Calculated properties

Within r2SCAN+rVV10, wurtzite GaN with Zn on 25% of the cation sites and Hf on 25% of the cation sites (stress-free, one quasi-random Ga24Zn12Hf12N48 cell) is found to have a mean Bader net atomic charge on gallium of 1.65 e, a mean Bader net atomic charge on zinc of 1.11 e, a mean Bader net atomic charge on hafnium of 2.33 e and a mean Bader net atomic charge on nitrogen of -1.68 e.
Within r2SCAN+rVV10, zincblende GaN with 2.08% of the cations replaced by Zn and 2.08% of the anions by O (σ = 0, single SQS configuration, Ga$_{47}$ZnN$_{47}$O) is found to have a mean Bader net atomic charge on gallium of 1.66 e, a mean Bader net atomic charge on zinc of 1.12 e, a mean Bader net atomic charge on nitrogen of -1.65 e and a mean Bader net atomic charge on oxygen of -1.33 e.
Within r2SCAN+rVV10, zincblende GaN with 25% Sc cation substitution (σ = 0, single SQS configuration, Ga$_{36}$Sc$_{12}$N$_{48}$) is found to have a mean Bader net atomic charge on gallium of 1.63 e, a mean Bader net atomic charge on scandium of 1.88 e and a mean Bader net atomic charge on nitrogen of -1.69 e.
layered hexagonal (held flat) GaN with Mg on 4.17% of the cation sites and Nb on 2.08% of the cation sites (stress-free, one quasi-random Ga45Mg2NbN48 cell) was studied in r2SCAN+rVV10, where its mean Bader net atomic charge on gallium equals 1.70 e, its mean Bader net atomic charge on magnesium equals 1.71 e, its mean Bader net atomic charge on niobium equals 2.40 e and its mean Bader net atomic charge on nitrogen equals -1.72 e.
Within r2SCAN+rVV10, w-GaN:Sc with Sc at 33.3% of cation sites (σ = 0, single SQS configuration, Ga$_{32}$Sc$_{16}$N$_{48}$) is found to have a mean Bader net atomic charge on gallium of 1.64 e, a mean Bader net atomic charge on scandium of 1.89 e and a mean Bader net atomic charge on nitrogen of -1.73 e.
zincblende GaN with 41.7% Lu cation substitution (σ = 0, single SQS configuration, Ga$_{28}$Lu$_{20}$N$_{48}$) was studied in r2SCAN+rVV10, where its mean Bader net atomic charge on gallium equals 1.60 e, its mean Bader net atomic charge on lutetium equals 1.92 e and its mean Bader net atomic charge on nitrogen equals -1.73 e.
Within r2SCAN+rVV10, h-BN-like GaN with 25% Sc substitution on the cation sublattice, layers constrained to be planar (σ = 0, single SQS configuration, Ga$_{36}$Sc$_{12}$N$_{48}$) is found to have a mean Bader net atomic charge on gallium of 1.68 e, a mean Bader net atomic charge on scandium of 1.90 e and a mean Bader net atomic charge on nitrogen of -1.74 e.
w-Ga$_{0.75}$Sc$_{0.25}$N:Y with Y at 16.7% of cation sites (σ = 0, single SQS configuration, Ga$_{28}$Sc$_{12}$Y$_8$N$_{48}$) was studied in r2SCAN+rVV10, where its mean Bader net atomic charge on gallium equals 1.62 e, its mean Bader net atomic charge on yttrium equals 1.99 e, its mean Bader net atomic charge on scandium equals 1.89 e and its mean Bader net atomic charge on nitrogen equals -1.75 e.
t-Hf$_{0.5}$Zr$_{0.5}$O$_2$:Ga (P42/nmc) with 6.25% Ga on the cation sublattice and 1.56% charge-compensating V_O on the O sublattice (coherent with the (001) plane of the polar phase at +1% biaxial strain, in its own most stable orientation, one SQS supercell (Hf$_{15}$Zr$_{15}$Ga$_2$O$_{63}$)) was studied in r2SCAN+rVV10 (remark: the tetragonal cell is distorted, and is tetragonal only on average; the atoms moved further after the cell was relaxed, which leaves some stress), where its mean Bader net atomic charge on gallium equals 2.00 e, its mean Bader net atomic charge on hafnium equals 2.72 e, its mean Bader net atomic charge on zirconium equals 2.69 e and its mean Bader net atomic charge on oxygen equals -1.35 e.
Within r2SCAN+rVV10, wurtzite GaN doped with Mg on 12.5% of cation sites and charge-compensated by vacancies on 4.17% of the N sites (σ = 0, single SQS configuration, Ga$_{42}$Mg$_6$N$_{46}$) is found to have a mean Bader net atomic charge on gallium of 1.65 e, a mean Bader net atomic charge on magnesium of 1.66 e and a mean Bader net atomic charge on nitrogen of -1.72 e.
GaN, layered hexagonal, buckling suppressed by constraint, cation-site dopants Zn (25%) and Ti (25%) (σ = 0, single SQS configuration, Ga$_{24}$Zn$_{12}$Ti$_{12}$N$_{48}$) was studied in r2SCAN+rVV10, where its mean Bader net atomic charge on gallium equals 1.70 e, its mean Bader net atomic charge on zinc equals 1.15 e, its mean Bader net atomic charge on titanium equals 2.05 e and its mean Bader net atomic charge on nitrogen equals -1.65 e.
Within r2SCAN+rVV10, layered hexagonal (held flat) GaN with Ca on 16.7% of the cation sites and Ge on 16.7% of the cation sites (stress-free, one quasi-random Ga32Ca8Ge8N48 cell) is found to have a mean Bader net atomic charge on gallium of 1.67 e, a mean Bader net atomic charge on calcium of 1.43 e, a mean Bader net atomic charge on germanium of 2.03 e and a mean Bader net atomic charge on nitrogen of -1.69 e.
Within r2SCAN+rVV10, w-GaN:B with B at 8.33% of cation sites ((0001) film, -1% biaxial strain, one Ga$_{44}$B$_4$N$_{48}$ SQS) is found to have a mean Bader net atomic charge on gallium of 1.67 e, a mean Bader net atomic charge on boron of 2.21 e and a mean Bader net atomic charge on nitrogen of -1.71 e.
Within r2SCAN+rVV10, zinc blende GaN with Zn on 8.33% of the cation sites and Si on 8.33% of the cation sites (stress-free, one quasi-random Ga40Zn4Si4N48 cell) is found to have a mean Bader net atomic charge on gallium of 1.66 e, a mean Bader net atomic charge on silicon of 3.14 e, a mean Bader net atomic charge on zinc of 1.11 e and a mean Bader net atomic charge on nitrogen of -1.73 e.
Within r2SCAN+rVV10, w-GaN:Lu with Lu at 8.33% of cation sites ((0001) film, -2% biaxial strain, one Ga$_{44}$Lu$_4$N$_{48}$ SQS) is found to have a mean Bader net atomic charge on gallium of 1.66 e, a mean Bader net atomic charge on lutetium of 1.94 e and a mean Bader net atomic charge on nitrogen of -1.69 e.
rs-GaN with 8.33 cation% Sb (σ = 0, single SQS configuration, Ga$_{44}$Sb$_4$N$_{48}$) was studied in r2SCAN+rVV10, where its mean Bader net atomic charge on gallium equals 1.71 e, its mean Bader net atomic charge on antimony equals 1.80 e and its mean Bader net atomic charge on nitrogen equals -1.72 e.
Within r2SCAN+rVV10, w-Ga$_{0.75}$Sc$_{0.25}$N:Gd with Gd at 2.08% of cation sites (σ = 0, single SQS configuration, Ga$_{35}$Sc$_{12}$GdN$_{48}$) is found to have a mean Bader net atomic charge on gallium of 1.65 e, a mean Bader net atomic charge on scandium of 1.89 e, a mean Bader net atomic charge on gadolinium of 1.87 e and a mean Bader net atomic charge on nitrogen of -1.71 e.
zincblende GaN with 50% Y cation substitution (σ = 0, single SQS configuration, Ga$_{24}$Y$_{24}$N$_{48}$) was studied in r2SCAN+rVV10, where its mean Bader net atomic charge on gallium equals 1.57 e, its mean Bader net atomic charge on yttrium equals 1.95 e and its mean Bader net atomic charge on nitrogen equals -1.76 e.
rock salt GaN with Zn on 6.25% of the cation sites and Mo on 2.08% of the cation sites (stress-free, one quasi-random Ga44Zn3MoN48 cell) was studied in r2SCAN+rVV10, where its mean Bader net atomic charge on gallium equals 1.76 e, its mean Bader net atomic charge on zinc equals 1.22 e, its mean Bader net atomic charge on molybdenum equals 2.33 e and its mean Bader net atomic charge on nitrogen equals -1.74 e.
zinc blende GaN with Sr on 16.7% of the cation sites and Zr on 16.7% of the cation sites (stress-free, one quasi-random Ga32Sr8Zr8N48 cell) was studied in r2SCAN+rVV10, where its mean Bader net atomic charge on gallium equals 1.60 e, its mean Bader net atomic charge on zirconium equals 2.26 e, its mean Bader net atomic charge on strontium equals 1.45 e and its mean Bader net atomic charge on nitrogen equals -1.68 e.
h-BN-like GaN with 33.3% Sc substitution on the cation sublattice, layers constrained to be planar (in-plane cell vectors of the wurtzite phase's (0001) plane scaled by -3% biaxial strain, one special quasi-random Ga$_{32}$Sc$_{16}$N$_{48}$ cell) was studied in r2SCAN+rVV10, where its mean Bader net atomic charge on gallium equals 1.61 e, its mean Bader net atomic charge on scandium equals 1.89 e and its mean Bader net atomic charge on nitrogen equals -1.70 e.
a random wurtzite Ga0.75In0.25N alloy was studied in DFT (r2SCAN), where its average Bader atomic charge of Ga equals 1.66 e, its average Bader atomic charge of In equals 1.57 e and its average Bader atomic charge of N equals -1.64 e.
Within r2SCAN+rVV10, wurtzite GaN alloyed with Mg and Hf at 12.5% and 12.5% of the cation sites, respectively (σ = 0, single SQS configuration, Ga$_{36}$Mg$_6$Hf$_6$N$_{48}$) is found to have a mean Bader net atomic charge on gallium of 1.65 e, a mean Bader net atomic charge on hafnium of 2.33 e, a mean Bader net atomic charge on magnesium of 1.70 e and a mean Bader net atomic charge on nitrogen of -1.74 e.
Within r2SCAN+rVV10, vacancy-compensated Be-doped zinc-blende GaN (6.25% of cation sites substituted, 2.08% of N sites vacant) (σ = 0, single SQS configuration, Ga$_{45}$Be$_3$N$_{47}$) is found to have a mean Bader net atomic charge on gallium of 1.65 e, a mean Bader net atomic charge on beryllium of 1.72 e and a mean Bader net atomic charge on nitrogen of -1.69 e.